Calculated properties

At the PET-MAD-S 1.6 (machine-learned potential) level, hexagonal Sn₂Ga₃PtCa₃(101̄0) surface in P6̄2m (18.7 Å thick) shows a surface formation energy of 0.78 J m-2. At the r2SCAN meta-GGA level, tetragonal Cu₂Ag₃(101) surface in P4/nmm (8.4 Å thick) shows a surface formation energy of 1.26 J m-2. At the rigid-ion Morse (force field) level, orthorhombic ZnMg₂O₃(100) surface in Cmc2₁ (9.8 Å thick) shows a surface formation energy of 1.27 J m-2. According to MEAM (force field), the (110) surface of Co5Pd in P4/mmm (3.6 Å film) has a surface formation energy of 2.02 J m-2. At the HSE06 hybrid DFT level, the (001) surface of KHg2AlS4 in I222 (12.7 Å film) shows a surface formation energy of 0.11 J m-2. At the r2SCAN meta-GGA level, rhombohedral SnPb₄SSe₄(112̄0) surface in R3m (8.5 Å thick) shows a surface formation energy of 0.25 J m-2. At the PET-OMAD-S (machine-learned potential) level, tetragonal Pd₄Si(100) surface in P4/nbm (11.0 Å thick) shows a surface formation energy of 2.00 J m-2. According to r2SCAN+rVV10, the (100) surface of Ca2SnO4 in Pbam (11.5 Å film) has a surface formation energy of 1.93 J m-2. According to HISS, tetragonal WNbO₄(110) surface in I4₁md (7.3 Å thick) (remark: doubtful: it includes the strain energy of another functional's geometry) has a surface formation energy of 1.32 J m-2. According to DFT (PBEsol), tetragonal PdNbHf(100) surface in P4/nmm (8.5 Å thick) has a surface formation energy of 2.37 J m-2. According to HSE06 hybrid DFT, the (11-20) surface of Hf3TiP4 in P3m1 (7.2 Å film) (remark: doubtful: it includes the strain energy of another functional's geometry) has a surface formation energy of 1.80 J m-2. At the HSE06 hybrid DFT level, hexagonal NiCo₃(101̄0) surface in P6₃/mmc (8.5 Å thick) (remark: doubtful: it includes the strain energy of another functional's geometry) shows a surface formation energy of 1.70 J m-2. According to r2SCAN meta-GGA, tetragonal NbTl₂CsTe₄(100) surface in I4̄2m (8.2 Å thick) has a surface formation energy of 0.15 J m-2. According to PET-OMAD-S (machine-learned potential), tetragonal Sc₂As(101) surface in P4/nmm (13.9 Å thick) has a surface formation energy of 1.41 J m-2. According to r2SCAN meta-GGA, tetragonal ZnCuPt₂(100) surface in I4/mmm (9.9 Å thick) has a surface formation energy of 1.86 J m-2. According to SevenNet-l3i5 (machine-learned potential), hexagonal Pd₃Ti₃Ge₂Si(101̄0) surface in P6̄2m (22.6 Å thick) has a surface formation energy of 1.59 J m-2. At the HSE06 hybrid DFT level, the (11-20) surface of Ba2Pt6AlP in R-3m (9.8 Å film) (remark: doubtful: it includes the strain energy of another functional's geometry) shows a surface formation energy of 1.07 J m-2. At the MACE-MPA-0+D3(BJ) (machine-learned potential) level, monoclinic InCdAgSe₃(010) surface in Cm (10.7 Å thick) shows a surface formation energy of 0.45 J m-2. At the HSE06 hybrid DFT level, the (110) surface of Y4ScAg5 in P4/mmm (7.4 Å film) (remark: doubtful: it includes the strain energy of another functional's geometry) shows a surface formation energy of 1.09 J m-2. At the SevenNet-0 (machine-learned potential) level, PbFCl-type HoSF(100) surface (3.7 Å thick) shows a surface formation energy of 0.41 J m-2. At the HISS level, the (001) surface of CaIrO3 in Pnma (7.9 Å film) (remark: doubtful: it includes the strain energy of another functional's geometry) shows a surface formation energy of 1.81 J m-2. At the DFT (PBEsol) level, a (001) slab of orthorhombic TmMnO₃ (thulium manganite) in Pnma (5.2 Å thick) shows a surface formation energy of 1.30 J m-2. According to MACE-MPA-0 (machine-learned potential), the (10-10) surface of Ti2FeAl3 in P63/mmc (8.7 Å film) has a surface formation energy of 1.59 J m-2. According to HSEsol, the (11-20) surface of LaAu4AgGa2 in R-3m (4.4 Å film) (remark: doubtful: it includes the strain energy of another functional's geometry) has a surface formation energy of 0.95 J m-2.